Computed values

Compound, Space group, Case, Theory, Mean-field Néel temperature T_N from energy mapping [K], Weiss temperature θ from a fit to spin-configuration energies [K], Magnon bandwidth W from a fit to the energies of magnetic configurations [meV], Magnon speed from a fit to the energies of magnetic configurations [km s⁻¹]
FeGeF8, Pmn21, transition: Néel, r2SCAN+U+rVV10 fit to orders, 426, -423, 55, 30.6